[ωB97X-D3(BJ)] transition structure for formation of SiHBr₃ and SiBr(CH₃)₃ via gas-phase ligand exchange of SiBr₄ with SiH(CH₃)₃, singlet PES: d(Si–Br) of the forming bond = 2.74 Å, Si–Br Mayer bond order (forming bond) = 0.41